Simulation summary

When the (010) Cd1 O2 Zn1 surface (Pmc21) (6.1 Å thick) is calculated with DFT (PBE), the ionization potential is 5.8 eV.

We ran DFT (PBEsol) on W substituting for Hf in CaHfAs2 (R-3m) (under -0.5% of biaxial strain in the (0001) plane ({111} on the underlying cubic axes), 1 in 7) and found that its cell parameter a is 3.868 Å, its cell parameter along the c axis is 20.14 Å, its mean distance between the dopant and its 6 nearest neighbours is 2.618 Å and its change in cell volume per atom is -0.564 %.

We ran revPBE on a thin (001)-oriented layer of C1 Zr1 (film thickness ~9 Å) and found that its DOS within ~0.2 eV of EF is 0.158 states/eV per atom.

When the (010) Nb1 O4 W1 surface (Cmmm) (10.6 Å thick) is calculated with DFT (PBE) (remark: doubtful: it includes the strain energy of another functional's geometry), the surface energy σ is 1.1 J/m².

We ran DFT (PBE) on Pd3 Zn1 (P63/mmc) and found that its DOS within ~0.2 eV of EF is 1.068 states/eV per atom.

We ran DFT (PBE) on a neutral missing tin atom (site 1 of 2) in Ba2 O9 Sn3 Sr1 (P-3m1) (cell size N_atoms = 30) and found that its mean radial shift ⟨Δr⟩ of the defect's first neighbours (negative if inward) is 0.117 Å and its maximum atomic displacement in the host lattice is 0.231 Å.

We ran r2SCAN meta-GGA on cubic RbCdF3 and found that its cell parameter a is 4.428 Å. In experiments on it, a = 4.399 Å (cubic perovskite).

We ran PBE+D3(BJ) on an isolated sheet of P2 Se3 (P21/c) (N = 2 layers) and found that its mean nearest-neighbor separation is 2.305 Å, its vertical distance between the top and bottom atoms is 7.853 Å and its average interlayer spacing is 4.879 Å.